DFT results

Task: estimate the r2SCAN+rVV10 result for a surface O atom (bonded to 3 Hf, and to Hf of the adsorbate; 1.3 Å below the adsorbate-free surface's top heavy atom) beside the adsorbed product of the step O-Hf(NMe2)3* + H2O → O-Hf(NMe2)2(OH)* + HNMe2 (earlier: Hf(NMe2)4 binds at O-H and loses NMe2 as HNMe2) on hydroxylated m-HfO₂(-111) slab with 2.3 singly coordinated and 2.3 bridge-bonded OH groups per nm² of surface (surface coverage 0.76 nm⁻²) (remark: the product may have lower forms).
Answer: O-Hf bond length (min) 2.21 Å, max. O-Hf bond distance 2.29 Å and d(O–Hf_ads) 2.15 Å